Computed values

Task: estimate the ωB97X-D3(BJ) result for gaseous AsCl2(hmds) (name: (bis(trimethylsilyl)amino)dichloroarsine).
Answer: As-Cl distance (center to ligand) 2.195 Å, As-N distance 1.796 Å, Cl-As-Cl angle 97 degrees, smallest Cl-As-N angle 101 degrees and largest Cl-As-N angle 102 degrees